Calculated properties

AuCuAl<sub>2</sub>Se<sub>4</sub> in I-4 | PBEsol | lowest Γ-point phonon frequency excluding acoustic modes (imaginary reported as negative): 20.31 cm-1
ZrCu<sub>3</sub> in P6<sub>3</sub>/mmc | r²SCAN+SOC | density of states N(E) averaged over approximately E<sub>F</sub> ± 0.2 eV: 0.703 states/eV per atom
CdHgZn<sub>4</sub>S<sub>6</sub> in P3m1 | LDA (remark: doubtful: it includes the strain energy of another functional's geometry) | E<sub>f</sub>: -0.71 eV per atom
GaGe<sub>2</sub>Bi in I-42d, in the GaGe<sub>2</sub>Sb lattice | PBEsol | density of states N(E) averaged over approximately E<sub>F</sub> ± 0.2 eV: 0.099 states/eV per atom